DFT results

Task: estimate the PBE result for EuPbHfTiO6 (F-43m, #216).
Answer: magnetic moment 0.7 μB/atom

Task: estimate the HSE06 result for a sheet of MnI2.
Answer: magnetic moment 0.0 μB/atom

Q: What does PBE give for beta-Mn2V2O7 (biaxially strained by +2% in the (100) plane)?
A: The magnetic moment is 0.9 μB/atom.

Task: estimate the rev-vdW-DF2 result for CrVS4 (P-6m2, #187) (biaxially strained by +1.5% in the (0001) plane).
Answer: magnetic moment 0.1 μB/atom